DFT results

| formula | symmetry | case | functional | E_f [eV] |
|---|---|---|---|---|
| Al₉Ir₂ | P2₁/c | neutral missing Ir atom (v_Ir), at the Ir-rich extreme | DFT-r2SCAN | 4.25 |
| InPd₂Pr₂ | P4/mbm | neutral missing In atom (v_In), at the In-rich extreme | DFT-r2SCAN | 2.11 |
| ordered ZnTe₀.₇₅Se₀.₂₅ | P4̄3m | neutral missing Te atom (v_Te), at the Te-rich extreme | r2SCAN+rVV10 | 3.40 |
| Ba₃Si₆O₉N₄ | P3 | neutral missing O atom (v_O), Wyckoff position 3d at (0.39, 0.02, 0.92), in the O-rich limit | DFT-r2SCAN | 5.87 |
| Fe₂Ca₂O₅ | Pnma | neutral missing Ca atom (v_Ca), at the Ca-rich extreme | r2SCAN+U | 7.56 |
| FeLi₃N₂ | Ibam | neutral missing N atom (v_N), at the N-rich extreme | DFT-r2SCAN | 3.01 |
| silver subfluoride (Ag₂F) | P3̄m1 | neutral missing F atom (v_F), at the F-rich extreme | DFT-r2SCAN | 3.22 |
| Hf₂La₂O₇ | P2₁ | neutral missing O atom (v_O), 2a position, fractional coordinates 0.46, 0.73, 0.52, oxygen-rich environment | DFT-r2SCAN | 6.75 |
| Sc₄ZnN₂S | P6̄m2 | neutral missing N atom (v_N), at the N-rich extreme | DFT-r2SCAN | 4.79 |
| Zr2Cu2In | P42/mnm | neutral Zr vacancy, site 4g at 0.31 0.69 0, Zr-rich | DFT-r2SCAN | 2.71 |
| Cu3V2O8 | P21/c | neutral Cu vacancy, site 2a at 0 0 0, Cu-rich | DFT-r2SCAN | 3.22 |
| PaNa₂Br₆ | P4₂/mnm | neutral missing Na atom (v_Na), at the Na-rich extreme | r2SCAN+rVV10 | 2.61 |